First-principles data

the gas-phase reaction AsMe3 + NH3 → AsMe2(NH2) + CH4 by ωB97M(2)//PBE0-D3(BJ) (remark: not checked against measurements) => reaction enthalpy at 298 K -8.4 kJ/mol
HfSiO4 [I41/amd], vacancy of Hf, charge -2, atom: O with 1 O at 1.49 Å and 1 Si at 1.70 Å, 1.9 Å from the defect by r2SCAN ΔSCF (remark: such values missed their lab check) => O 1s BE shift due to initial-state effects, relative to the perfect lattice 1.56 eV